| Compound | Space group | Method | Computed onset energy in excess of the band gap Eg [eV] | Direct absorption edge (α = 10 μm⁻¹) [eV] | Absorption coefficient at 589 nm from direct transitions [per μm] | Theoretical maximum power conversion efficiency of a 0.5 μm thick solar cell from direct absorption [%] |
|---|---|---|---|---|---|---|
| SrSb₂Te₄ | Cmcm, #63 | r2SCAN+rVV10 shifted to the HSE06 gap | 0.14 | 1.08 | 63 | 14.0 |
| GaLiCs₂P₂ | Ibam, #72 | r2SCAN+rVV10 shifted to the HSE06 gap | 0.30 | 2.95 | 0.042 | 14.6 |